formula; symmetry; system; theory; remark; result; measured
PtCoNiCuRu4; I4mm, #107; -; PBEsol; -; average volume per atom 12.6 Å3/atom; -
purple plague (AuAl2); -; point defect Cd_{Au}, 1 in 8; WC; -; D(E) averaged from about 0.4 eV below to about 0.4 eV above E_F 0.277 states/eV per atom; -
intermetallic Ti4AuZn (110); P4/mmm, #123; 4.2 Å film; r2SCAN+SOC; -; D(E) averaged from about 0.2 eV below to about 0.2 eV above E_F 1.496 states/eV per atom; -
intermetallic CaZnGa3 (100); I4mm, #107; 8.3 Å film; LDA; -; D(E) averaged from about 0.2 eV below to about 0.2 eV above E_F 0.485 states/eV per atom; -
KPbBi; P63mc; (10-10) surface, 4.0 Å film; r²SCAN; -; "average nearest-neighbor distance ⟨d_NN⟩ 3.159 Å; film thickness (nucleus to nucleus) 4.282 Å; closest atom–atom distance 2.981 Å"; -
intermetallic Yb2Au3Sn2; C2/m, #12; -; r²SCAN; -; "unit-cell edge length a 8.285 Å; unit-cell parameter b 4.784 Å; lattice parameter c 16.01 Å"; -
intermetallic Sr4Ca3; -; thin film exposing the (110) face, about 10 Å thick ({110} on the underlying cubic axes), with Ba for the outermost Ca; LDA; -; D(E) averaged from about 0.2 eV below to about 0.2 eV above E_F 1.366 states/eV per atom; -
intermetallic TaTi2NbAl4; I4/mmm, #139; -; r²SCAN; -; E_form -0.39 eV/atom; -
intermetallic Zr2NbIn; -; thin film exposing the (110) face, about 12 Å thick, with Pb for the outermost In; rev-vdW-DF2; -; D(E) averaged from about 0.2 eV below to about 0.2 eV above E_F 1.171 states/eV per atom; -
Mg2VO4; Fd-3m; Pd substituting for Mg, 1 in 16; PBEsol+U; -; "D(E) averaged from about 0.4 eV below to about 0.4 eV above E_F 0.180 states/eV per atom; spin polarization near E_F 84.16 %; total spin magnetic moment of the cell 6 μB; largest atomic spin magnetic moment 1.246 μB"; -
Ti2Fe; I4/mmm; -; rev-vdW-DF2; doubtful: it includes the strain energy of another functional's geometry; E_form -0.29 eV/atom; -
Cd3Zn2Se4Te; Cm, #8; -; HSE06; -; "calculated largest energy gap near the Fermi level 0.727 eV; calculated HOMO-LUMO energy gap ΔE_HL 0.727 eV"; -
intermetallic Ag2Al3; R-3m, #166; -; r²SCAN; -; "unit-cell edge length a 2.944 Å; lattice parameter c 32.70 Å; ρ 6.021 g cm⁻³; average nearest-neighbor distance ⟨d_NN⟩ 2.761 Å; closest atom–atom distance 2.758 Å"; -
PdPt2Sb2; R-3m; (10-11) surface, 10.3 Å film; HSEsol; -; calculated band-gap energy 0.00 eV; -
ordered GaTe0.5Se0.5; P3m1, #156; atomically thin sheet, 1 layer; LDA; doubtful; IP 5.16 eV; -
LuTlPo2 (11-20); R-3m, #166; 6.6 Å film; r²SCAN; -; surface energy 0.53 J/m2; -
ordered InP0.75As0.25; I2_12_12_1, #24; point defect Ge_{As}, 1 in 4; GAM; doubtful; "total spin magnetic moment of the cell 0.338 μB; largest atomic spin magnetic moment 0.070 μB"; -
rhombohedral KO3I; R3m; (11-20) surface, 12.3 Å film; PBEsol; -; calculated band-gap energy 2.75 eV; bulk KO3I (P1): optical gap 4.02 eV (single crystal, 298 K, optical absorption edge)
lanthanum gallium antimonide (La2GaSb4); P-4m2, #115; point defect B_{i}×, 28-atom cell, from the pure elements; PBEsol; -; defect formation energy 2.56 eV; -
intermetallic MnFe2CoNi2; P4/mmm, #123; -; MACE-MPA-0 (machine-learned potential); without LO-TO splitting; ω_max(Γ) 221 cm-1; -
Sn3S4Se2; R3, #146; atomically thin sheet, 1 layer; HSE06+D3; -; calculated smallest direct gap 2.417 eV; -
molybdenum cobalt germanide (MoCoGe); Pnma, #62; (001) slab, 6.9 Å film; r²SCAN; -; D(E) averaged from about 0.2 eV below to about 0.2 eV above E_F 0.898 states/eV per atom; -
ordered Si0.5Ge0.5C; Cm, #8; -; r²SCAN; -; "orientationally averaged effective hole mass (harmonic average) 0.549 m_0; mixing energy relative to SiC and GeC in the P63mc structure 6.707 meV/atom"; -
MgY2CoC; P4/mmm; -; PBEsol; -; incompressibility 97 GPa; -
C15 NbCr2; Fd-3m; Pt substituting for Nb, 1 in 8; vdW-DF-cx; -; D(E) averaged from about 0.4 eV below to about 0.4 eV above E_F 1.103 states/eV per atom; -
Sb4Te4Se3S; P1, #1; -; PBEsol; -; calculated band-gap energy 0.00 eV; -
aluminum gallium titanium oxide (AlGa3Ti2O10); Cm, #8; -; r²SCAN; -; average volume per atom 10.9 Å3/atom; -
intermetallic YPt2In; P2_1/m, #11; -; PET-MAD-S 1.6 (machine-learned potential); -; average volume per atom 20.2 Å3/atom; -
intermetallic CuSn4; P4/nbm, #125; -; r²SCAN; -; E_form 0.13 eV/atom; -
Ba2SiGeN4; I-4, #82; -; RPA@r2SCAN; -; mixing energy relative to BaSiN2 and BaGeN2 in the I-42d structure 9.175 meV/atom; -
Ag2Al2SSe3; C2, #5; -; MACE-MPA-0 (machine-learned potential); -; E_form -0.66 eV/atom; -
yttrium copper germanide (Y2CuGe6); Amm2, #38; -; r²SCAN; -; D(E) averaged from about 0.2 eV below to about 0.2 eV above E_F 0.205 states/eV per atom; -